Computed values

DFT-r2SCAN predicts that the (011) Sr₃Ag₆Cd₅ surface in #71 has a surface energy of 0.69 J/m2.